According to rev-vdW-DF2, Al(CH3CH(CH2)CH3)2(MeCp) adsorbed on Al-terminated D023-ZrAl3(110) has a zero-point energy change on adsorption of -0.02 eV, a net Bader charge on the adsorbate of -0.71 e, a work function change on adsorption (one adsorbate per 2.45 nm²) of -0.35 eV and a highest harmonic wavenumber of the adsorbate of 3134 cm-1.
According to rev-vdW-DF2, CH3NC(CH3)NCH2 on Al-terminated Ni2Al3(10-11) has a zero-point energy change on adsorption of 0.07 eV, a net Bader charge on the adsorbate of -1.63 e, a work function change on adsorption (one adsorbate per 1.21 nm²) of -0.58 eV and a highest harmonic wavenumber of the adsorbate of 3062 cm-1.
At the rev-vdW-DF2 level, BH2OC(CH3)(CHC(CH3)(O))* on Ir(100) (remark: a bond is so stretched that an adsorbate may be little more than its pieces; a lower, chelated state may have been missed; some starts fell apart, so it may be short-lived) shows a zero-point energy change on adsorption of -0.15 eV, a net Bader charge on the adsorbate of -0.43 e, a work function change on adsorption (one adsorbate per 1.19 nm²) of -0.88 eV and a highest harmonic wavenumber of the adsorbate of 3067 cm-1.
According to rev-vdW-DF2, Ni(CO)4 on Al-terminated NiAl(100) (remark: some starts fell apart, so it may be short-lived) has a zero-point energy change on adsorption of -0.03 eV, a net Bader charge on the adsorbate of -3.31 e, a work function change on adsorption (one adsorbate per 1.0 nm²) of 0.49 eV and a highest harmonic wavenumber of the adsorbate of 2036 cm-1.
According to rev-vdW-DF2, cyclo[CH(SiI3)CHCHCHCH] adsorbed on a Si/Ti-terminated C54-TiSi2(131) slab (axes a < b < c) (remark: some starts fell apart, so it may be short-lived) has a zero-point energy change on adsorption of -0.03 eV, a net Bader charge on the adsorbate of -0.83 e, a work function change on adsorption (one adsorbate per 1.11 nm²) of 0.12 eV and a highest harmonic wavenumber of the adsorbate of 3135 cm-1.
According to rev-vdW-DF2, Ni(iPr-dad)2 adsorbed on Ni(111) (iPr-dad: 1,4-diisopropyl-1,4-diazabutadiene) has a zero-point energy change on adsorption of -0.05 eV and a net Bader charge on the adsorbate of -0.50 e.